First-principles data

Task: estimate the r2SCAN+rVV10//rev-vdW-DF2 result for an adlayer of hfac on Al/Cu-terminated η2-CuAl(001) (axes b < c < a) (1.48 nm² cell, hfac: hexafluoroacetylacetonate) (remark: not checked against measurements; at best metastable in rev-vdW-DF2; a forced packing, past saturation).
Answer: mean energy of formation per adspecies at a surface density of 3.4 nm⁻², relative to H2O, CH4, HF and H2 gases 8.49 eV

Q: What does optB88-vdW//rev-vdW-DF2 give for an adlayer of atomic N on Si/Ti-terminated Ti5Si3(0001) (1.44 nm² cell) (remark: not checked against measurements; the surface itself rearranges; may be far too high, as forms that rebuild the surface were set aside)?
A: The E_form per adsorbate (mean, 16.7 nm⁻², N2(g) reference) is -1.61 eV.

Task: estimate the rev-vdW-DF2 result for CH3C* on Ir(100) (lateral cell area: 1.19 nm²) (remark: the surface itself rearranges; a forced packing, past saturation).
Answer: average formation energy per adsorbed species at 13.4 per square nanometre, relative to CH4 and H2 in the gas phase 2.55 eV

Q: What does optB88-vdW//rev-vdW-DF2 give for an adlayer of Cp on Al/Cu-terminated θ-CuAl2(101) (lateral cell area: 1.88 nm²) (remark: not checked against measurements)?
A: The average formation energy per adsorbed species at 0.5 per square nanometre, relative to CH4 and H2 in the gas phase is 5.14 eV, the average formation energy per adsorbed species at 1.1 per square nanometre, relative to CH4 and H2 in the gas phase is 5.15 eV, the average formation energy per adsorbed species at 1.6 per square nanometre, relative to CH4 and H2 in the gas phase is 5.17 eV, the average formation energy per adsorbed species at 2.1 per square nanometre, relative to CH4 and H2 in the gas phase is 5.18 eV, the average formation energy per adsorbed species at 3.2 per square nanometre, relative to CH4 and H2 in the gas phase is 5.34 eV and the average formation energy per adsorbed species at 4.3 per square nanometre, relative to CH4 and H2 in the gas phase is 5.48 eV.